First-principles data

| Formula | Symmetry | Functional | Calculated energy band gap [eV] |
|---|---|---|---|
| orthorhombic strontium iridium hydride SrIrH7 | P21212 | hybrid DFT (HSE06) | 4.2 |
| orthorhombic osmium tin germanide Os2SnGe2 | Pbcn | hybrid DFT (HSE06) | 0.6 |
| cubic barium palladium silicide BaPdSi | P213 | DFT (r2SCAN) | 0.0 |
| rhombohedral Ga3 Ge1 S3 | R-3m | hybrid DFT (HSE06) | 0.8 |